Simulation summary

| Formula | Symmetry | Case | Theory | Result |
|---|---|---|---|---|
| Ba4Cl4Si | #12 | K_Ba defect (next to 4 Cl and 2 Si), 1 of 12 replaced | r2SCAN meta-GGA | lattice constant a 15.90 Å; lattice constant b 4.601 Å; lattice constant c 11.61 Å; mean distance from the doped site to its 6 nearest neighbours 3.402 Å; change in volume per atom -0.872 % |
| RbKAuP | Ama2 | S substituting for P, 1 in 8 | r2SCAN meta-GGA | lattice constant a 6.218 Å; lattice constant b 7.574 Å; lattice constant c 9.999 Å; mean distance from the doped site to its 2 nearest neighbours 2.547 Å; change in volume per atom -0.994 % |
| lithium orthoniobate | #31 | - | DFT (PBEsol) | lattice constant a 6.532 Å; lattice constant b 5.629 Å; lattice constant c 4.833 Å; density 3.322 g/cm³; mean distance to the nearest neighbour 1.891 Å; mean distance from Nb to its 4 nearest neighbours 1.854 Å |
| TaV5C4 | - | (100) film, about 12 Å thick (on the ordered crystal's own axes) | DFT (PBEsol) | lattice constant a 2.943 Å; lattice constant b 5.888 Å; mean distance to the nearest neighbour 2.004 Å; height between the outermost atoms 10.63 Å |
| yttrium orthoaluminate | #62 | Sn_Y defect, 1 of 8 replaced | HSE06 hybrid DFT | lattice constant a 5.327 Å; lattice constant b 7.376 Å; lattice constant c 5.168 Å; mean distance from the doped site to its 8 nearest neighbours 2.434 Å; change in volume per atom 0.234 % |
| HfS6SnTi | #146 | Sc_Hf defect, 1 of 4 replaced | r2SCAN+D3(BJ) | lattice constant a 6.225 Å; lattice constant c 17.18 Å; mean distance from the doped site to its 6 nearest neighbours 2.568 Å; change in volume per atom -1.584 % |
| AgCu4Dy | #119 | - | DFT (PBEsol) | lattice constant a 4.969 Å; lattice constant c 7.035 Å; density 10.03 g/cm³; mean distance to the nearest neighbour 2.616 Å; mean distance from Cu to its 6 nearest neighbours 2.485 Å |
| As3Ca5 | #193 | Si_As defect, 8.33% Si-doped | r2SCAN meta-GGA | lattice constant a 8.537 Å; lattice constant c 6.770 Å; mean distance from the doped site to its 7 nearest neighbours 3.056 Å; change in volume per atom 0.437 % |
| BrCsHgI2 | #11 | - | r2SCAN meta-GGA | lattice constant a 8.302 Å; lattice constant b 6.922 Å; lattice constant c 8.551 Å; density 4.708 g/cm³; mean distance to the nearest neighbour 2.882 Å; β of the conventional cell 106.7 ° |
| InMg2N | #194 | - | r2SCAN meta-GGA | lattice constant a 3.212 Å; lattice constant c 15.22 Å; density 4.334 g/cm³; mean distance to the nearest neighbour 2.392 Å; shortest distance between two atoms 2.119 Å |
| Ba2HfLaO6 | #12 | Sc_Hf defect, 1 of 4 replaced | r2SCAN meta-GGA | lattice constant a 10.65 Å; lattice constant b 6.138 Å; lattice constant c 6.217 Å; mean distance from the doped site to its 6 nearest neighbours 2.104 Å; change in volume per atom -0.296 % |
| Al2Ga4P3Sb3 | #156 | Zn_Ga defect (site 4 of 4), 1 of 12 replaced | r2SCAN meta-GGA | lattice constant a 4.075 Å; lattice constant c 20.35 Å; mean distance from the doped site to its 4 nearest neighbours 2.502 Å; change in volume per atom -0.711 % |